formula, space group, case, theory, average nearest-neighbor distance [Å], distance between the top and bottom atomic planes of the slab [Å], minimum atomic pair distance r_min [Å]
Hf4InC2Sb (11-20) surface, P-6m2, 6.7 Å film, r²SCAN, 2.369, 5.845, 2.140
Au5Ag4Al (110) surface, P4/mmm, 8.3 Å film, r²SCAN, 2.785, 6.936, 2.610
HfNbCoSi2, C2/m, "(010) surface, 3.8 Å film", r²SCAN, 2.390, 2.445, 2.266
CaMnF6 (100) surface, C2/m, 11.7 Å film, HSE, 1.849, 11.50, 1.729
InGa2AlO6 (11-20) surface, R-3, 5.2 Å film, HSE, 1.852, 4.721, 1.775
Au5Cu6Zn (001) surface, Immm, 11.8 Å film, r²SCAN, 2.624, 9.954, 2.573
FeN2 (010) surface, Pnnm, 11.4 Å film, r²SCAN, 1.477, 9.564, 1.220
Ta4W2Mo3 (10-10) surface, P-3m1, 11.7 Å film, r²SCAN, 2.660, 10.20, 2.492
Ru4Ir5, I4/mmm, "(100) surface, 8.1 Å film", r²SCAN, 2.574, 6.516, 2.495
Sc3P (010) surface, Pnma, 4.1 Å film, r²SCAN, 2.620, 3.121, 2.594
Rb4IrO4 (010) surface, C2/m, 12.9 Å film, HSE, 2.259, 12.04, 1.855
V5Cu (010) surface, Cmmm, 6.0 Å film, r²SCAN, 2.485, 4.065, 2.436